At the DFT (r2SCAN) level, tetragonal Ba2CuOsO6 (I4/mmm, #139) shows a ρ_calc of 7.78 g/cm³ and an electronic DOS g(EF) of 0.60 per eV per atom. At the hybrid DFT (HSE06) level, Rb2TlVO4 (Imm2) shows a computed electronic band gap of 4.5 eV. At the DFT (r2SCAN) level, hexagonal MgFeP (P-62m, #189) shows a net magnetic moment μ of 0.0 μ_B/atom. According to a fit to the RPA's screening (on r²SCAN's bands), tetragonal Rb2HgSiS4 (I-42m, #121) has a screening parameter μ of 1.23 Å⁻¹. According to DFT (r2SCAN), tetragonal Cu3O4 (P4/m, #83) has a net magnetic moment μ of 0.0 μ_B/atom. According to hybrid DFT (HSE06), orthorhombic Sr4BiBr5 (Immm, #71) has a computed minimum vertical gap between the valence and conduction bands of 1.80 eV. According to DFT (r2SCAN), Th3Al2 (P4/mbm) (remark: the magnetic order is undecided) has a net magnetic moment μ of 0.2 μ_B/atom. At the DFT-PBE level, orthorhombic Ni2Ru (Immm, #71) shows a formation enthalpy of 0.1 eV/atom. At the DFT (r2SCAN) level, tetragonal K3CoO2 (P4_2/mnm, #136) (remark: the magnetic order is undecided) shows a maximum local moment m_max of 1.65 Bohr magnetons, a saturation magnetic polarisation Js of 0.18 T and an E(lowest non-FM order) − E(FM) of 0.0 meV per magnetic atom. According to DFT (r2SCAN), tetragonal GdIrPt (P4_122, #91) has a net magnetic moment μ of 2.4 μ_B/atom. At the DFT (r2SCAN) level, Fe3As2P4 (Pnnm) shows a shear elastic modulus of 152 GPa and a Young's modulus (Y) of 354 GPa. According to r²SCANh, chalcopyrite BeSiP2 has a computed electronic band gap of 1.9 eV.